| Compound | System | Theory | Remark | Activation energy for diffusion [eV] |
|---|---|---|---|---|
| added bromine atom in amorphous TiSi | in one cell, at the highest saddle of the easiest endless path, with nearby atoms Ti 2.43, Si 2.53, Ti 2.64, Si 2.68, Ti 2.79, Ti 2.80, Ti 2.82 Å away, without zero-point energy | r²SCAN | not checked against measurements; a site's energy may be too low, if the glass itself settled; a most stable site has a host atom moved to another place, and a lower one may have been missed; for H in metallic glasses such barriers are mostly above the measured ones; a learned potential made the glass | 3.21 |
| added chlorine atom in amorphous W$_{2}$C | in one cell, at the highest saddle of the easiest endless path, with nearby atoms W 2.38, W 2.39, W 2.41, W 2.43, C 2.55, C 2.55, C 2.60, W 2.82 Å away, without zero-point energy | RPBE on rescaled r²SCAN geometries | not checked against measurements; a most stable site has a host atom moved to another place, and a lower one may have been missed; for H in metallic glasses such barriers are mostly above the measured ones; a learned potential made the glass | 3.03 |
| added oxygen atom in amorphous Ru$_{72}$B$_{28}$ | in one cell, at the highest saddle of the easiest endless path, with nearby atoms B 1.41, Ru 2.00, Ru 2.13, Ru 2.33, Ru 2.45 Å away, without zero-point energy | RPBE on rescaled r²SCAN geometries | not checked against measurements; a most stable site has a host atom moved to another place, and a lower one may have been missed; an unconverged hop may be higher; for H in metallic glasses such barriers are mostly above the measured ones; a learned potential made the glass | 1.78 |
| added nitrogen atom in amorphous TaC | in one cell, at the highest saddle of the easiest endless path, with nearby atoms Ta 1.91, Ta 1.98, Ta 2.00 Å away, without zero-point energy | r²SCAN | not checked against measurements; the glass itself settled at a site, which makes this unsure; a cell of the glass isn't fully settled; the settled glass's own saddles weren't calculated, which makes the barrier unsure; a most stable site has a host atom moved to another place, and a lower one may have been missed; the chain of hops may not join up in DFT; for H in metallic glasses such barriers are mostly above the measured ones; a learned potential made the glass | 4.21 |
| added chlorine atom in amorphous Ta$_{50}$C$_{25}$N$_{25}$ | in one cell, at the highest saddle of the easiest endless path, with nearby atoms Ta 2.44, Ta 2.48, C 2.49, Ta 2.51, Ta 2.62, N 2.70, C 2.76, N 2.77, C 2.79, Ta 2.83, Ta 3.00 Å away, without zero-point energy | r²SCAN | not checked against measurements; a site's energy may be too low, if the glass itself settled; a most stable site has a host atom moved to another place, and a lower one may have been missed; for H in metallic glasses such barriers are mostly above the measured ones; a learned potential made the glass | 5.46 |